Computed values

aluminum nitride, Zn–C complex (ZnAl–CN), charge -1, spin 1/2, about C3v symmetry, nucleus: Al with 3 N at 1.89 to 1.92 Å and 1 C at 1.91 Å, 1.91 Å from the atom with the most spin, mean of 3 alike
functional: r²SCAN on HSE06 geometries
quadrupole coupling constant CQ(²⁷Al): -7.96 MHz
Voronoi atomic spin population ρ: 0.007 electrons

alpha-Al2O3 [R-3c], Y on Al's site next to interstitial O, charge -1, spin 1/2, about C1 symmetry, nucleus: Al with 6 O at 1.84 to 2.02 Å, 1.84 Å from the atom with the most spin
functional: HSE06
remark: this charge is never the stable one
quadrupole coupling constant CQ(²⁷Al): -5.17 MHz
asymmetry parameter η: 0.88
Voronoi atomic spin population ρ: -0.008 electrons
s-orbital spin population in the atom's PAW sphere: -0.002 electrons
site-projected net spin of p character (PAW sphere): -0.004 electrons
d contribution to the site's PAW-sphere spin magnetisation: -0.001 electrons